{"formula": "InGaZnO₄ (amorphous, quench rate = 270 K/ps)", "case": "In atom (with a share of the trapped electrons; neighbours O at 2.10, 2.19, 2.19 and 2.20 Å; nearest metal In at 2.80 Å; 3.04 Å from the defect) at interstitial H (charge -1; as a hydroxyl; nearest metals Zn at 2.5 Å, In at 2.7 Å, Ga at 2.9 Å, In at 3.0 Å and In at 3.0 Å)", "xc": "r²SCAN", "remark": "not checked against measurements; a learned potential made the glass; it may ionize in a larger cell; metals trap two of the electrons, and in HSE06 such forms are almost never as stable as charge +1; without the cell's charged background, about 0.2 eV higher per unit of positive charge; with the core hole its sign may differ", "initial-state In 1s binding-energy shift (relative to its element's mean in the defect-free film) [eV]": -0.17, "initial-state In 1s binding-energy shift (relative to the same atom without the defect) [eV]": -0.13}